{"compound": "monoclinic HfO2", "space_group": "P2_1/c, No. 14", "system": "interstitial molybdenum, total spin moment of 2 μB in the +4 charge state and 1 μB in the +3 charge state", "method": "r2SCAN + one-dimensional multiphonon theory with HSE06 coupling", "remark": "the spin is unsure; an unsure charge correction; the host also self-traps holes; the repulsion is overstated; such values missed their lab check badly, and real capture can be far faster", "direct multiphonon capture cross-section at 300 K (hole capture at charge +3) [cm²]": 5.6e-24}